First-principles data

Task: estimate the PBEsol+D3 result for an atomically thin sheet of monoclinic Mg₂SnBr₆ (space group C2/m) (layer number N = 1) (remark: doubtful: it includes the strain energy of another functional's geometry).
Answer: formation energy per atom -1.44 eV atom⁻¹

Q: What does DFT (PBE) give for orthorhombic TiNb₂Co₉ (space group Cmmm)?
A: The net magnetic moment μ is 0.36 Bohr magnetons per atom.

Q: What does DFT (PBEsol) give for Ga5N2Sb2As (space group C2)?
A: The volumetric mass density is 6.061 g/cm3, the mean NN distance is 2.160 Å, the a is 11.80 Å, the length of lattice vector b is 5.330 Å, the cell length c is 8.411 Å and the cell angle beta (conventional cell) is 134.0 °.

Q: What does PBE+D3 give for an orthorhombic MgCd₄SSe₄(100) slab (space group Imm2) (6.4-Å-thick slab)?
A: The ionization energy is 5.45 eV.

Q: What does r2SCAN meta-GGA give for tetragonal Ba₂F₂ClI (space group P4mm)?
A: The average high-frequency dielectric constant is 3.053, the orientationally averaged refractive index in the long-wavelength limit is 1.747 and the extraordinary minus ordinary refractive index is -0.037.

Q: What does GFN1-xTB (tight binding) give for P substituting for Si (site 3 of 3) in Si7Ge (space group P-42m) (under +2.4% of biaxial strain in the (001) plane, 1 in 28)?
A: The theoretical largest E_g near the Fermi energy is 0.271 eV and the theoretical HOMO-LUMO energy gap ΔE_HL is 0.000 eV.

Task: estimate the DFT (PBEsol) result for orthorhombic ordered GaP₀.₂₅As₀.₇₅ (space group Pmm2).
Answer: a 3.966 Å, length of lattice vector b 7.934 Å and cell length c 5.591 Å

Task: estimate the DFT (PBEsol) result for orthorhombic Sn₂GeSiO₈ (space group Imm2).
Answer: formation energy per atom -1.91 eV atom⁻¹